First-principles data

At the DFT-HSE06 level, SiP4Se7 in P-3m1 (remark: doubtful) shows a theoretical bandgap energy of 0.26 eV. At the DFT-r2SCAN level, La2Lu2In2O in I4/mmm shows a DOS near E_F (about ±0.2 eV) of 0.473 states/eV per atom, a Hill-averaged shear modulus G_H of 40.55 GPa, a VRH Young's modulus of 100.1 GPa, an elastic tensor component C11 of 126.1 GPa, an elastic tensor component C12 of 50.25 GPa and an elastic tensor component C13 of 28.46 GPa. According to AM05, La2Ag3Pd in Pmm2 has a DOS near E_F (about ±0.2 eV) of 0.758 states/eV per atom. According to DFT (LDA), Pb4GeSe3Te2 in R-3m (at the lattice parameters of Pb4SnSe3Te2) has a theoretical bandgap energy of 0.36 eV. At the SevenNet-l3i5 (machine-learned potential) level, Rb2ZnSnTe4 in I-42m shows a cell volume per atom of 37.2 A^3/atom. According to PET-OMAD-S (machine-learned potential), CdMg5S5Se in P3m1 has a cell volume per atom of 23.5 A^3/atom. According to DFT-r2SCAN, Sc8Ge4TeSe3 in R-3m has a formation enthalpy of -1.37 eV per atom. In the lab, AsH3 (phase not stated) shows a density of 1.96 g/cm³ (103 K). According to rev-vdW-DF2, hydrogen arsenide (AsH3) in Ama2 has a ρ_calc of 2.082 g/cc, a mean NN distance of 1.543 angstrom and an average As-site bond length (3 nearest neighbors) of 1.543 angstrom. At the DFT-r2SCAN level, Ba2LaAcO4Cl2 in Amm2 shows a formation enthalpy of -3.25 eV per atom. At the DFT-PBEsol level, Ti2Fe2Rh2ZnAl in P-4m2 shows a bulk elastic modulus of 209 GPa. According to N12, C6ClI2N3O6 in C2 (remark: doubtful: it includes the strain energy of another functional's geometry) has a formation enthalpy of 0.05 eV per atom. At the AM05 level, MgMoS4 in P2/c shows a DOS near E_F (about ±0.4 eV) of 0.257 states/eV per atom.